Relaxed structures from a DFT study of Ti at the coincidence interface of Ru(0001) with β-Si3N4(0001)

They can include metastable forms and reference structures, such as a clean host or a free molecule. Learned potentials proposed many of the starting structures, and made any amorphous part.

A periodic cell (N96Ru149Si72Ti), relaxed in r2SCAN with the first 67 atoms held:
318
Lattice="13.5215 0 0 -6.7608 11.71 0 0 0 24.551" pbc="T T T"
Ru 2.24 0.791 0.638
Ru 4.955 5.45 0.638
Ru -3.128 5.488 0.618
Ru -0.438 5.472 0.638
Ru 6.314 7.772 0.618
Ru -3.189 10.163 0.618
Ru 4.944 0.763 0.735
Ru -0.457 0.888 0.662
Ru -1.814 3.144 0.735
Ru 6.22 3.066 0.662
Ru 9.002 3.11 0.68
Ru 7.588 5.405 0.707
Ru -1.715 7.775 0.707
Ru 0.995 7.759 0.662
Ru 3.627 7.806 0.735
Ru -0.434 10.147 0.68
Ru -5.877 10.243 0.707
Ru 4.95 10.166 0.68
Ru 7.614 0.785 0.839
Ru 10.392 0.82 0.839
Ru 3.578 3.05 0.823
Ru 0.849 3.183 0.823
Ru 2.329 5.48 0.823
Ru -4.508 7.808 0.788
Ru 2.273 10.108 0.839
N 11.282 1.07 21.818
N 2.063 1.39 21.819
N 6.953 1.432 21.818
N 4.525 4.998 21.819
N 0.169 5.326 21.819
N 8.827 5.316 21.804
N -2.257 8.893 21.804
N 2.044 9.211 21.818
N 6.948 9.215 21.804
Si 9.543 3.704 21.879
Si -1.563 5.524 21.944
Si 5.563 6.399 21.944
Si 5.194 9.401 21.879
Si -1.219 10.318 21.879
Si -4.003 11.5 21.944
N 4.497 0.027 22.009
Si 5.221 1.648 21.953
Si -1.186 2.462 21.953
N -2.228 3.9 22.009
Si 2.723 7.603 21.953
N 4.488 7.787 22.009
N 9.013 0.001 23.216
Si 10.805 0.17 23.215
Si 7.971 1.469 23.215
N 8.974 2.833 23.203
N 2.252 3.904 23.213
Si 8.375 6.158 23.232
N -4.508 7.808 23.184
Si -2.761 8.08 23.232
Si 7.904 9.185 23.232
Si 1.502 10.075 23.215
N -0.181 10.261 23.203
N 4.724 10.329 23.203
Si 1.597 2.174 23.281
Si 4.079 4.202 23.281
Si 1.082 5.337 23.281
N -0.166 2.264 23.372
N 4.882 2.631 23.372
N -2.109 6.414 23.38
N 6.606 6.427 23.38
N 2.041 6.818 23.372
N -4.501 10.583 23.38
Ru 10.342 3.922 2.738
Ru 4.985 8.602 2.737
Ru -1.804 10.902 2.737
Ru 0.917 1.542 2.778
Ru 3.595 1.507 2.807
Ru 6.29 1.57 2.788
Ru 11.736 1.579 2.789
Ru -0.493 3.943 2.807
Ru 2.254 3.905 2.828
Ru 4.969 3.929 2.779
Ru 7.65 3.89 2.764
Ru -1.823 6.234 2.848
Ru 0.877 6.245 2.779
Ru 9.013 6.203 2.757
Ru 3.661 6.264 2.808
Ru 6.31 6.27 2.846
Ru -3.115 8.609 2.757
Ru -0.429 8.588 2.764
Ru 2.259 8.567 2.787
Ru 7.626 8.614 2.756
Ru -4.486 10.921 2.847
Ru 6.301 10.949 2.764
Ru 8.995 1.583 2.864
Ru 0.895 10.903 2.863
Ru 3.634 10.941 2.862
Ru 2.249 0.781 4.926
Ru 4.962 0.772 4.936
Ru 7.647 0.78 4.932
Ru 10.371 0.796 4.931
Ru 13.068 0.783 4.928
Ru 0.89 3.119 4.928
Ru 3.614 3.119 4.93
Ru 6.311 3.122 4.928
Ru 9.016 3.145 4.922
Ru 11.708 3.123 4.938
Ru -0.45 5.47 4.926
Ru 2.254 5.476 4.93
Ru 4.962 5.463 4.928
Ru 7.666 5.457 4.906
Ru 10.356 5.454 4.922
Ru -4.508 7.808 4.904
Ru -1.799 7.817 4.904
Ru 0.902 7.809 4.927
Ru 3.611 7.817 4.937
Ru 6.304 7.82 4.921
Ru -3.142 10.147 4.921
Ru -0.47 10.142 4.922
Ru 2.262 10.137 4.932
Ru 4.974 10.136 4.922
Ru 7.651 10.15 4.906
Ru 9.021 6.266 7.045
Ru -3.17 8.585 7.044
Ru 7.677 8.578 7.045
Ru 0.904 1.566 7.087
Ru 3.612 1.582 7.092
Ru 6.316 1.586 7.094
Ru 9.023 1.566 7.088
Ru 11.741 1.552 7.095
Ru -0.436 3.895 7.093
Ru 2.255 3.906 7.091
Ru 4.957 3.904 7.085
Ru 7.674 3.901 7.068
Ru 10.378 3.89 7.072
Ru 0.906 6.247 7.086
Ru 3.592 6.243 7.091
Ru 6.316 6.242 7.088
Ru -1.795 6.254 7.087
Ru -0.449 8.6 7.067
Ru 2.235 8.582 7.093
Ru 4.944 8.59 7.072
Ru -4.511 10.934 7.087
Ru -1.793 10.947 7.071
Ru 0.899 10.936 7.084
Ru 3.607 10.927 7.087
Ru 6.304 10.928 7.066
Ru 10.348 5.473 9.146
Ru 6.326 7.821 9.146
Ru -3.148 10.13 9.146
Ru -0.428 0.746 9.246
Ru 2.252 0.817 9.175
Ru 7.667 0.797 9.215
Ru 10.378 0.774 9.215
Ru 4.967 0.854 9.215
Ru -1.745 3.083 9.216
Ru 9.022 3.114 9.21
Ru 6.333 3.16 9.244
Ru 4.931 5.448 9.175
Ru -0.42 5.452 9.176
Ru 7.731 5.458 9.152
Ru -4.506 7.809 9.231
Ru 0.862 7.811 9.244
Ru 3.541 7.781 9.213
Ru -1.828 7.87 9.15
Ru 2.242 10.146 9.214
Ru 7.622 10.096 9.151
Ru -0.445 10.161 9.207
Ru 4.948 10.151 9.209
Ru 0.937 3.111 9.267
Ru 3.604 3.161 9.266
Ru 2.223 5.445 9.264
Ru -1.842 6.285 11.108
Ru 6.367 6.267 11.108
Ru -4.516 10.878 11.107
Ru 10.497 3.92 11.221
Ru 4.907 8.472 11.221
Ru -1.873 11.033 11.222
Ru 11.732 1.423 11.286
Ru 0.967 1.503 11.342
Ru 9.041 1.508 11.267
Ru 6.428 1.644 11.286
Ru 4.984 3.99 11.341
Ru 7.697 4.004 11.328
Ru 0.82 6.229 11.342
Ru 9.042 6.197 11.308
Ru -3.118 8.637 11.311
Ru -0.549 8.575 11.321
Ru 7.604 8.594 11.31
Ru 2.13 8.651 11.285
Ru 3.549 10.941 11.264
Ru 6.381 10.853 11.323
Ru 0.937 10.977 11.264
Ru 3.564 1.663 11.36
Ru -0.33 3.904 11.365
Ru 3.539 6.159 11.356
Ti 2.257 3.904 11.832
N 2.099 1.411 13.218
N 4.491 5.016 13.217
N 0.169 5.285 13.217
N 8.669 5.285 13.223
N -2.157 8.773 13.227
N 7.001 9.366 13.225
N 11.311 1.212 13.324
N 6.818 1.387 13.323
Si 5.111 1.552 13.324
Si -1.213 2.608 13.322
Si 9.38 3.721 13.307
Si -1.574 5.586 13.271
Si 5.621 6.376 13.27
Si 2.861 7.556 13.323
N 2.155 9.118 13.324
Si 5.292 9.532 13.308
Si -1.156 10.167 13.31
Si -4.051 11.461 13.271
N 11.145 3.978 13.358
N 4.63 7.875 13.357
N -2.257 11.571 13.358
N 2.253 3.905 14.389
N 9.013 0.001 14.553
Si 10.765 0.255 14.625
Si 7.918 1.391 14.626
Si 1.552 2.28 14.622
Si 4.011 4.11 14.622
Si 1.196 5.324 14.621
Si 8.274 6.204 14.634
N 9.012 7.807 14.578
Si -2.753 7.97 14.636
Si 7.994 9.248 14.635
Si 1.597 10.068 14.626
N -0.181 2.52 14.727
N 4.67 2.49 14.728
N 8.935 2.831 14.708
N -2.032 6.392 14.738
N 6.548 6.37 14.737
N 2.269 6.705 14.727
N -0.159 10.228 14.707
N 4.743 10.364 14.707
N -4.52 10.661 14.737
N 4.517 0.002 16.111
N 11.267 1.056 16.115
N 2.024 1.44 16.095
N 6.973 1.425 16.115
Si 5.225 1.62 16.145
Si -1.212 2.472 16.144
Si 9.495 3.713 16.116
N 11.262 3.894 16.111
N 4.501 4.939 16.095
N 0.232 5.335 16.095
N 8.781 5.331 16.088
Si -1.537 5.508 16.139
Si 5.535 6.384 16.139
Si 2.744 7.621 16.144
N 4.499 7.817 16.111
N -2.248 8.845 16.089
N 2.039 9.232 16.115
N 6.984 9.247 16.089
Si 5.226 9.438 16.116
Si -1.203 10.273 16.116
Si -4.002 11.531 16.139
N 9.013 0.001 17.531
Si 10.77 0.194 17.539
Si 7.968 1.427 17.539
Si 1.533 2.289 17.539
N 2.252 3.904 17.494
Si 4.011 4.09 17.539
Si 1.213 5.335 17.539
Si 8.295 6.192 17.526
N -4.508 7.808 17.518
Si -2.75 7.994 17.527
Si 7.973 9.237 17.526
Si 1.541 10.093 17.539
N -0.223 2.46 17.581
N 4.741 2.483 17.581
N 8.995 2.868 17.553
N -2.012 6.381 17.573
N 6.53 6.359 17.573
N 2.239 6.77 17.581
N -0.222 10.262 17.554
N 4.744 10.293 17.553
N -4.521 10.683 17.573
N 4.504 0.003 19.028
N 11.286 1.036 18.981
N 2.016 1.426 18.98
N 6.981 1.452 18.981
Si 5.221 1.62 19.028
Si -1.21 2.476 19.027
Si 9.511 3.716 18.989
N -2.252 3.905 19.027
N 4.517 4.939 18.98
N 0.224 5.348 18.98
N 8.775 5.327 18.965
Si -1.538 5.52 19.021
Si 5.547 6.379 19.02
Si 2.747 7.617 19.027
N 4.505 7.805 19.027
N -2.241 8.842 18.966
N 2.012 9.226 18.981
N 6.984 9.254 18.966
Si 5.22 9.422 18.989
Si -1.214 10.285 18.989
Si -4.012 11.524 19.021
N 9.013 0.001 20.439
Si 10.776 0.181 20.409
Si 7.976 1.438 20.409
Si 1.538 2.286 20.419
N 9.018 2.868 20.419
N 2.252 3.905 20.434
Si 4.011 4.095 20.419
Si 1.208 5.332 20.419
Si 8.296 6.195 20.397
N -4.508 7.808 20.416
Si -2.753 7.993 20.397
Si 7.975 9.235 20.397
Si 1.527 10.094 20.409
N -0.232 10.281 20.419
N 4.733 10.274 20.419
N -0.217 2.463 20.47
N 4.736 2.487 20.47
N -2.029 6.382 20.464
N 6.539 6.373 20.464
N 2.239 6.764 20.47
N -4.514 10.668 20.464

A periodic cell (N96Ru149Si72Ti), relaxed in r2SCAN with the first 67 atoms held:
318
Lattice="13.5215 0 0 -6.7608 11.71 0 0 0 24.551" pbc="T T T"
Ru 2.24 0.791 0.638
Ru 4.955 5.45 0.638
Ru -3.128 5.488 0.618
Ru -0.438 5.472 0.638
Ru 6.314 7.772 0.618
Ru -3.189 10.163 0.618
Ru 4.944 0.763 0.735
Ru -0.457 0.888 0.662
Ru -1.814 3.144 0.735
Ru 6.22 3.066 0.662
Ru 9.002 3.11 0.68
Ru 7.588 5.405 0.707
Ru -1.715 7.775 0.707
Ru 0.995 7.759 0.662
Ru 3.627 7.806 0.735
Ru -0.434 10.147 0.68
Ru -5.877 10.243 0.707
Ru 4.95 10.166 0.68
Ru 7.614 0.785 0.839
Ru 10.392 0.82 0.839
Ru 3.578 3.05 0.823
Ru 0.849 3.183 0.823
Ru 2.329 5.48 0.823
Ru -4.508 7.808 0.788
Ru 2.273 10.108 0.839
N 11.282 1.07 21.818
N 2.063 1.39 21.819
N 6.953 1.432 21.818
N 4.525 4.998 21.819
N 0.169 5.326 21.819
N 8.827 5.316 21.804
N -2.257 8.893 21.804
N 2.044 9.211 21.818
N 6.948 9.215 21.804
Si 9.543 3.704 21.879
Si -1.563 5.524 21.944
Si 5.563 6.399 21.944
Si 5.194 9.401 21.879
Si -1.219 10.318 21.879
Si -4.003 11.5 21.944
N 4.497 0.027 22.009
Si 5.221 1.648 21.953
Si -1.186 2.462 21.953
N -2.228 3.9 22.009
Si 2.723 7.603 21.953
N 4.488 7.787 22.009
N 9.013 0.001 23.216
Si 10.805 0.17 23.215
Si 7.971 1.469 23.215
N 8.974 2.833 23.203
N 2.252 3.904 23.213
Si 8.375 6.158 23.232
N -4.508 7.808 23.184
Si -2.761 8.08 23.232
Si 7.904 9.185 23.232
Si 1.502 10.075 23.215
N -0.181 10.261 23.203
N 4.724 10.329 23.203
Si 1.597 2.174 23.281
Si 4.079 4.202 23.281
Si 1.082 5.337 23.281
N -0.166 2.264 23.372
N 4.882 2.631 23.372
N -2.109 6.414 23.38
N 6.606 6.427 23.38
N 2.041 6.818 23.372
N -4.501 10.583 23.38
Ru 10.344 3.92 2.738
Ru 4.988 8.602 2.736
Ru -1.801 10.901 2.736
Ru 0.918 1.542 2.79
Ru 3.598 1.51 2.802
Ru 6.293 1.57 2.788
Ru 11.737 1.579 2.785
Ru -0.491 3.94 2.804
Ru 2.259 3.905 2.82
Ru 4.97 3.925 2.781
Ru 7.654 3.89 2.763
Ru -1.824 6.234 2.844
Ru 0.881 6.245 2.777
Ru 9.015 6.202 2.758
Ru 3.66 6.264 2.808
Ru 6.316 6.27 2.842
Ru -3.113 8.606 2.756
Ru -0.428 8.588 2.761
Ru 2.262 8.567 2.786
Ru 7.627 8.614 2.757
Ru -4.486 10.916 2.839
Ru 6.304 10.946 2.763
Ru 8.997 1.583 2.864
Ru 0.898 10.903 2.862
Ru 3.637 10.94 2.861
Ru -0.449 0.781 4.925
Ru 2.254 0.775 4.911
Ru 4.968 0.771 4.933
Ru 7.652 0.778 4.932
Ru 10.373 0.793 4.931
Ru 0.892 3.115 4.918
Ru 3.621 3.115 4.931
Ru 6.316 3.12 4.925
Ru 9.021 3.143 4.924
Ru 11.714 3.12 4.944
Ru -0.449 5.469 4.907
Ru 2.258 5.481 4.927
Ru 4.968 5.463 4.91
Ru 7.67 5.456 4.906
Ru 10.361 5.452 4.923
Ru -4.504 7.806 4.905
Ru -1.795 7.814 4.899
Ru 0.908 7.805 4.925
Ru 3.614 7.817 4.933
Ru 6.309 7.818 4.92
Ru -3.136 10.142 4.91
Ru -0.466 10.141 4.921
Ru 2.268 10.136 4.93
Ru 4.976 10.133 4.923
Ru 7.653 10.149 4.912
Ru 2.268 3.902 7.037
Ru 9.028 6.261 7.046
Ru -3.16 8.58 7.041
Ru 0.913 1.567 7.107
Ru 3.622 1.584 7.075
Ru 6.327 1.584 7.089
Ru 9.03 1.563 7.092
Ru 11.74 1.558 7.079
Ru -0.436 3.891 7.082
Ru 4.964 3.899 7.092
Ru 7.682 3.9 7.071
Ru 10.385 3.884 7.079
Ru 0.916 6.244 7.09
Ru 3.599 6.241 7.091
Ru 6.327 6.24 7.08
Ru -1.792 6.252 7.079
Ru -0.444 8.595 7.062
Ru 2.245 8.579 7.086
Ru 4.953 8.587 7.073
Ru 7.681 8.576 7.051
Ru -4.505 10.918 7.066
Ru -1.786 10.942 7.064
Ru 0.908 10.935 7.082
Ru 3.615 10.927 7.091
Ru 6.313 10.919 7.061
Ru -1.816 7.86 9.148
Ru -3.137 10.126 9.13
Ru -0.404 0.744 9.219
Ru 2.265 0.794 9.153
Ru 4.976 0.848 9.207
Ru 7.681 0.793 9.216
Ru 10.39 0.771 9.22
Ru -1.715 3.072 9.233
Ru 0.915 3.089 9.228
Ru 9.028 3.108 9.218
Ru 6.343 3.159 9.249
Ru -0.419 5.449 9.159
Ru 4.951 5.45 9.161
Ru -3.158 5.469 9.15
Ru 7.736 5.453 9.155
Ru -4.495 7.803 9.232
Ru 0.869 7.801 9.242
Ru 3.55 7.776 9.209
Ru 6.333 7.81 9.153
Ru 2.25 10.143 9.21
Ru 4.952 10.149 9.21
Ru 7.632 10.1 9.156
Ru -0.437 10.157 9.203
Ru 3.637 3.135 9.257
Ru 2.232 5.484 9.258
Ru -1.826 6.277 11.109
Ru 6.372 6.257 11.116
Ru -4.503 10.845 11.111
Ru 2.273 3.914 11.243
Ru 10.507 3.913 11.222
Ru 4.908 8.458 11.218
Ru -1.867 11.027 11.209
Ru 11.749 1.416 11.298
Ru 9.051 1.502 11.275
Ru 3.62 1.638 11.307
Ru 6.445 1.636 11.288
Ru 7.704 4.001 11.338
Ru 9.054 6.187 11.306
Ru -3.103 8.631 11.301
Ru -0.537 8.566 11.313
Ru 2.132 8.649 11.281
Ru 7.613 8.586 11.314
Ru 6.374 10.823 11.324
Ru 3.565 10.932 11.263
Ru 0.945 10.966 11.258
Ru -0.318 3.869 11.415
Ru 4.971 3.986 11.358
Ru 0.834 6.214 11.352
Ru 3.555 6.163 11.37
Ti 1.005 1.461 11.544
N 4.499 5.034 13.223
N 0.146 5.29 13.218
N 8.657 5.294 13.223
N -2.167 8.785 13.231
N 6.99 9.383 13.221
N 11.287 1.233 13.331
N 2.053 1.399 13.284
N 6.813 1.392 13.326
Si 5.108 1.573 13.328
Si 9.365 3.73 13.312
Si -1.589 5.6 13.284
Si 5.621 6.39 13.282
Si 2.856 7.562 13.326
N 2.147 9.127 13.319
Si 5.278 9.548 13.31
Si -1.175 10.182 13.312
Si -4.07 11.472 13.281
N -2.273 11.592 13.345
Si -1.239 2.635 13.354
N 11.123 3.995 13.368
N 4.626 7.889 13.356
N 2.244 3.914 14.542
N 9.004 0.008 14.556
Si 10.754 0.266 14.633
Si 7.91 1.397 14.631
Si 3.98 4.126 14.624
Si 1.193 5.31 14.62
Si 8.268 6.215 14.637
N 9.002 7.817 14.575
Si -2.765 7.984 14.641
Si 7.984 9.257 14.636
Si 1.587 10.075 14.624
Si 1.55 2.312 14.666
N -0.196 2.534 14.749
N 4.661 2.504 14.727
N 8.924 2.839 14.711
N -2.05 6.404 14.746
N 6.546 6.39 14.745
N 2.259 6.71 14.72
N -0.171 10.24 14.704
N 4.735 10.377 14.712
N -4.522 10.659 14.746
N 4.508 0.011 16.11
N 11.256 1.065 16.123
N 2.011 1.438 16.123
N 6.963 1.431 16.117
Si 5.213 1.631 16.143
Si 9.487 3.72 16.12
N 11.251 3.905 16.12
N 4.502 4.949 16.101
N 8.773 5.338 16.089
N 0.218 5.351 16.098
Si -1.544 5.519 16.145
Si 5.528 6.39 16.145
Si 2.735 7.622 16.14
N 4.491 7.824 16.111
N -2.255 8.854 16.093
N 2.028 9.237 16.112
N 6.976 9.255 16.09
Si 5.217 9.444 16.119
Si -1.212 10.283 16.118
Si -4.013 11.538 16.147
Si -1.222 2.483 16.161
N 9.005 0.005 17.533
Si 10.762 0.199 17.544
Si 7.96 1.431 17.54
N 2.245 3.91 17.53
Si 4.003 4.099 17.541
Si 1.204 5.338 17.539
Si 8.289 6.198 17.528
N 9.007 7.813 17.519
Si -2.757 8.001 17.53
Si 7.967 9.242 17.527
Si 1.534 10.097 17.538
Si 1.529 2.295 17.557
N -0.23 2.467 17.594
N 4.734 2.49 17.583
N 8.987 2.873 17.555
N -2.023 6.388 17.581
N 6.526 6.369 17.578
N 2.233 6.774 17.579
N -0.228 10.268 17.553
N 4.737 10.298 17.557
N -4.525 10.682 17.58
N 4.5 0.007 19.029
N 11.28 1.04 18.986
N 2.012 1.425 18.992
N 6.975 1.455 18.983
Si 5.215 1.625 19.027
Si -1.216 2.481 19.035
Si 9.506 3.72 18.99
N -2.258 3.91 19.033
N 4.516 4.944 18.985
N 8.77 5.33 18.966
N 0.217 5.355 18.984
Si -1.543 5.525 19.024
Si 5.544 6.383 19.024
Si 2.743 7.619 19.025
N 4.501 7.808 19.029
N -2.245 8.847 18.969
N 2.008 9.228 18.98
N 6.979 9.258 18.968
Si 5.216 9.425 18.99
Si -1.218 10.289 18.99
Si -4.016 11.526 19.025
N 9.01 0.002 20.441
Si 10.773 0.182 20.41
Si 7.973 1.439 20.408
Si 1.536 2.29 20.424
N 9.014 2.869 20.42
N 2.25 3.907 20.444
Si 4.008 4.096 20.419
Si 1.206 5.335 20.418
Si 8.294 6.197 20.398
N 9.011 7.809 20.417
Si -2.756 7.995 20.398
Si 7.973 9.236 20.396
Si 1.525 10.095 20.408
N -0.234 10.283 20.419
N 4.73 10.275 20.421
N -0.219 2.466 20.474
N 4.733 2.488 20.472
N -2.033 6.385 20.468
N 6.538 6.376 20.466
N 2.237 6.766 20.469
N -4.514 10.667 20.468

A periodic cell (N96Ru149Si72Ti), relaxed in r2SCAN with the first 67 atoms held:
318
Lattice="13.5215 0 0 -6.7608 11.71 0 0 0 24.551" pbc="T T T"
Ru 2.24 0.791 0.638
Ru 4.955 5.45 0.638
Ru -3.128 5.488 0.618
Ru -0.438 5.472 0.638
Ru 6.314 7.772 0.618
Ru -3.189 10.163 0.618
Ru 4.944 0.763 0.735
Ru -0.457 0.888 0.662
Ru -1.814 3.144 0.735
Ru 6.22 3.066 0.662
Ru 9.002 3.11 0.68
Ru 7.588 5.405 0.707
Ru -1.715 7.775 0.707
Ru 0.995 7.759 0.662
Ru 3.627 7.806 0.735
Ru -0.434 10.147 0.68
Ru -5.877 10.243 0.707
Ru 4.95 10.166 0.68
Ru 7.614 0.785 0.839
Ru 10.392 0.82 0.839
Ru 3.578 3.05 0.823
Ru 0.849 3.183 0.823
Ru 2.329 5.48 0.823
Ru -4.508 7.808 0.788
Ru 2.273 10.108 0.839
N 11.282 1.07 21.818
N 2.063 1.39 21.819
N 6.953 1.432 21.818
N 4.525 4.998 21.819
N 0.169 5.326 21.819
N 8.827 5.316 21.804
N -2.257 8.893 21.804
N 2.044 9.211 21.818
N 6.948 9.215 21.804
Si 9.543 3.704 21.879
Si -1.563 5.524 21.944
Si 5.563 6.399 21.944
Si 5.194 9.401 21.879
Si -1.219 10.318 21.879
Si -4.003 11.5 21.944
N 4.497 0.027 22.009
Si 5.221 1.648 21.953
Si -1.186 2.462 21.953
N -2.228 3.9 22.009
Si 2.723 7.603 21.953
N 4.488 7.787 22.009
N 9.013 0.001 23.216
Si 10.805 0.17 23.215
Si 7.971 1.469 23.215
N 8.974 2.833 23.203
N 2.252 3.904 23.213
Si 8.375 6.158 23.232
N -4.508 7.808 23.184
Si -2.761 8.08 23.232
Si 7.904 9.185 23.232
Si 1.502 10.075 23.215
N -0.181 10.261 23.203
N 4.724 10.329 23.203
Si 1.597 2.174 23.281
Si 4.079 4.202 23.281
Si 1.082 5.337 23.281
N -0.166 2.264 23.372
N 4.882 2.631 23.372
N -2.109 6.414 23.38
N 6.606 6.427 23.38
N 2.041 6.818 23.372
N -4.501 10.583 23.38
Ru 10.338 3.92 2.737
Ru 4.982 8.601 2.737
Ru -1.808 10.9 2.736
Ru 0.91 1.54 2.781
Ru 3.592 1.508 2.807
Ru 6.287 1.568 2.789
Ru 11.734 1.579 2.788
Ru -0.497 3.938 2.808
Ru 2.251 3.904 2.82
Ru 4.964 3.925 2.78
Ru 7.646 3.889 2.762
Ru -1.831 6.235 2.842
Ru 0.875 6.246 2.78
Ru 9.008 6.202 2.757
Ru 3.653 6.267 2.81
Ru 6.308 6.271 2.843
Ru -3.12 8.608 2.757
Ru -0.434 8.587 2.763
Ru 2.256 8.566 2.787
Ru 7.621 8.613 2.757
Ru -4.493 10.916 2.845
Ru 6.298 10.948 2.762
Ru 8.99 1.582 2.863
Ru 0.889 10.903 2.861
Ru 3.629 10.939 2.869
Ru 2.241 0.776 4.912
Ru 4.952 0.771 4.936
Ru 7.638 0.778 4.943
Ru 10.363 0.788 4.932
Ru 13.057 0.78 4.938
Ru 0.879 3.115 4.926
Ru 3.608 3.113 4.928
Ru 6.3 3.119 4.927
Ru 9.005 3.144 4.922
Ru 11.699 3.12 4.937
Ru -0.462 5.468 4.907
Ru 2.245 5.479 4.926
Ru 4.953 5.463 4.912
Ru 7.657 5.457 4.904
Ru 10.347 5.452 4.92
Ru -1.809 7.815 4.901
Ru 0.894 7.803 4.929
Ru 3.601 7.817 4.947
Ru 6.295 7.816 4.922
Ru 9.003 7.807 4.904
Ru -3.154 10.145 4.923
Ru -0.481 10.141 4.926
Ru 2.254 10.135 4.933
Ru 4.962 10.135 4.924
Ru 7.643 10.148 4.908
Ru 2.243 3.905 7.045
Ru 9.006 6.262 7.043
Ru -3.184 8.583 7.043
Ru 7.66 8.577 7.05
Ru 11.722 1.544 7.091
Ru 0.884 1.564 7.1
Ru 3.596 1.581 7.096
Ru 6.301 1.581 7.097
Ru 9.004 1.56 7.078
Ru -0.448 3.887 7.092
Ru 4.94 3.9 7.089
Ru 7.655 3.903 7.064
Ru 10.362 3.885 7.073
Ru 0.895 6.241 7.087
Ru 3.575 6.242 7.1
Ru 6.305 6.242 7.083
Ru -1.813 6.252 7.077
Ru -0.466 8.594 7.063
Ru 2.227 8.578 7.089
Ru 4.926 8.593 7.075
Ru -4.528 10.927 7.085
Ru -1.81 10.942 7.072
Ru 0.881 10.935 7.077
Ru 3.592 10.922 7.114
Ru 6.287 10.926 7.069
Ru 10.335 5.464 9.145
Ru -1.845 7.863 9.148
Ru 10.343 0.747 9.204
Ru 2.235 0.803 9.164
Ru 4.941 0.849 9.211
Ru 7.656 0.787 9.216
Ru -1.766 3.08 9.207
Ru 9.005 3.112 9.198
Ru 6.307 3.161 9.242
Ru 4.925 5.45 9.164
Ru -0.446 5.451 9.159
Ru 7.71 5.455 9.15
Ru 0.834 7.794 9.233
Ru 3.53 7.783 9.223
Ru 6.301 7.818 9.15
Ru 8.995 7.803 9.232
Ru -3.173 10.131 9.151
Ru -0.463 10.147 9.202
Ru 7.602 10.098 9.162
Ru 2.233 10.159 9.217
Ru 4.913 10.162 9.236
Ru 13.067 0.735 9.26
Ru 0.887 3.087 9.262
Ru 3.62 3.137 9.267
Ru 2.207 5.477 9.262
Ru -1.859 6.27 11.108
Ru 6.354 6.262 11.109
Ru -4.533 10.885 11.116
Ru 10.478 3.894 11.214
Ru 4.876 8.473 11.236
Ru -1.898 11.036 11.215
Ru 11.678 1.384 11.268
Ru 9.001 1.548 11.257
Ru 6.405 1.644 11.282
Ru 2.238 3.902 11.26
Ru 7.681 3.987 11.309
Ru 0.802 6.198 11.346
Ru 9.028 6.187 11.31
Ru -3.136 8.629 11.306
Ru -0.568 8.569 11.329
Ru 2.113 8.615 11.258
Ru 7.593 8.586 11.307
Ru 6.378 10.868 11.35
Ru 0.848 10.995 11.272
Ru 0.95 1.502 11.369
Ru 3.546 1.663 11.395
Ru -0.373 3.883 11.358
Ru 4.957 3.989 11.354
Ru 3.537 6.162 11.373
Ti 3.393 10.819 11.651
N 2.116 1.393 13.225
N 4.517 5.027 13.224
N 0.164 5.304 13.215
N 8.699 5.294 13.236
N -2.124 8.762 13.212
N 7.059 9.351 13.237
N 11.318 1.152 13.312
N 6.829 1.38 13.324
Si 5.116 1.543 13.331
Si -1.199 2.562 13.308
Si 9.393 3.727 13.31
Si -1.572 5.569 13.276
Si 5.651 6.366 13.286
Si 2.907 7.626 13.303
N 2.366 9.305 13.272
Si 5.366 9.509 13.347
Si -1.123 10.162 13.295
Si -4.034 11.449 13.285
N 11.164 3.947 13.351
N 4.676 7.874 13.37
N -2.238 11.555 13.361
N 2.262 3.923 14.52
N 9.046 0.028 14.558
Si 7.932 1.409 14.627
Si 1.581 2.305 14.618
Si 4.002 4.115 14.617
Si 1.219 5.335 14.6
Si 8.304 6.207 14.646
N -4.476 7.805 14.588
Si -2.723 7.966 14.63
Si 1.636 10.1 14.624
Si 10.803 0.255 14.662
N -0.169 2.502 14.714
N 4.678 2.492 14.725
N 8.949 2.842 14.712
N -2.028 6.381 14.736
N 6.578 6.374 14.749
N 2.256 6.776 14.684
Si 8.032 9.239 14.656
N -0.123 10.214 14.695
N 4.795 10.369 14.729
N -4.492 10.652 14.753
N 4.54 0.002 16.109
N 11.291 1.065 16.131
N 2.04 1.44 16.098
N 6.988 1.431 16.114
Si 5.237 1.626 16.142
Si -1.186 2.483 16.142
Si 9.517 3.718 16.122
N -2.239 3.899 16.111
N 4.518 4.946 16.095
N 8.802 5.333 16.1
N 0.249 5.355 16.085
Si -1.514 5.513 16.138
Si 5.554 6.381 16.145
Si 2.761 7.633 16.133
N 4.519 7.818 16.115
N -2.219 8.842 16.082
N 7.009 9.24 16.1
N 2.069 9.252 16.106
Si 5.252 9.434 16.135
Si -1.178 10.272 16.109
Si -3.984 11.538 16.147
N 9.029 0.007 17.53
Si 10.787 0.198 17.549
Si 7.981 1.432 17.54
Si 1.553 2.294 17.54
N 2.265 3.91 17.521
Si 4.021 4.097 17.537
Si 1.224 5.338 17.532
Si 8.311 6.195 17.533
N -4.49 7.81 17.523
Si -2.732 7.995 17.523
Si 7.993 9.238 17.537
Si 1.558 10.1 17.538
N -0.205 2.468 17.583
N 4.752 2.488 17.579
N 9.011 2.871 17.556
N -2 6.384 17.572
N 6.546 6.362 17.581
N 2.25 6.779 17.568
N -0.204 10.264 17.551
N 4.761 10.297 17.562
N -4.503 10.683 17.58
N 4.515 0.006 19.027
N 11.298 1.04 18.987
N 2.026 1.427 18.985
N 6.99 1.454 18.979
Si 5.229 1.624 19.026
Si -1.198 2.482 19.027
Si 9.522 3.718 18.992
N -2.242 3.909 19.029
N 4.527 4.943 18.982
N 8.785 5.328 18.972
N 0.233 5.354 18.976
Si -1.528 5.524 19.019
Si 5.557 6.38 19.023
Si 2.756 7.618 19.022
N 4.515 7.806 19.029
N -2.228 8.844 18.964
N 2.023 9.228 18.979
N 6.994 9.256 18.97
Si 5.231 9.422 18.995
Si -1.203 10.288 18.986
Si -4.002 11.527 19.025
N 9.018 0.002 20.438
Si 10.78 0.183 20.41
Si 7.98 1.438 20.41
Si 1.543 2.289 20.419
N 9.023 2.868 20.419
N 2.256 3.906 20.441
Si 4.014 4.096 20.417
Si 1.212 5.334 20.417
Si 8.301 6.197 20.399
N -4.502 7.809 20.418
Si -2.747 7.995 20.394
Si 7.981 9.236 20.401
Si 1.532 10.095 20.408
N -0.227 10.282 20.419
N 4.737 10.275 20.421
N -0.212 2.466 20.472
N 4.74 2.488 20.469
N -2.024 6.384 20.463
N 6.544 6.375 20.468
N 2.243 6.766 20.466
N -4.507 10.668 20.466
